crystal & space group & system & functional & remark & result \\
\hline
omega-Zr & P6/mmm & - & PBEsol & doubtful & average band velocity magnitude at E$_{F}$ 2.986 10⁵ m/s \\
Ga$_{2}$AlP$_{2}$Sb (11$\bar{2}$0) & P3m1 & 8.0 Å thick & PBEsol & - & electron affinity 4.20 eV \\
TaNbC & P3m1 & neutral Ta interstitial, 27-atom cell, from the pure elements & PW91 & doubtful: it includes the strain energy of another functional's geometry & energy of formation 7.94 eV \\
rutile VO$_{2}$ & - & nitrogen substituting for oxygen (N$_{\mathrm{O}}$), site fraction 1/16 & PBE & - & mean density of states in a window of roughly ±0.4 eV centred on E$_{F}$ 0.497 states/eV per atom; spin polarization P close to the Fermi level 82.90 %; net spin magnetization integrated over the cell 6.996 μB; largest local spin magnetic moment μ$_{spin}$ 0.988 μB \\
rock-salt ZrN & - & carbon substituting for nitrogen (CN), 25% C-doped & LDA & - & mean density of states in a window of roughly ±0.4 eV centred on E$_{F}$ 0.292 states/eV per atom \\
TaW$_{3}$Se$_{8}$ & P$\bar{6}$m2 & neutral tungsten vacancy (VW) (site 1 of 2), 36-atom supercell & PBE+D3(BJ) & - & avg. 1NN radial relaxation around the defect (+ outward, − inward) -0.011 angstrom; max. displacement of host atoms 0.045 angstrom \\
BaPb$_{3}$ (0001) & R$\bar{3}$m & 22.9 Å thick & PBEsol & - & mean nearest-neighbour distance 3.357 angstrom; slab thickness between the outermost nuclei 19.71 angstrom; shortest interatomic contact 3.200 angstrom \\
Ga$_{2}$AlN$_{3}$ & P6$_{3}$mc & silicon substituting for gallium (SiGa) (site 1 of 2), site fraction 1/12 & PBE & - & substitution energy E$_{sub}$ 0.43 eV \\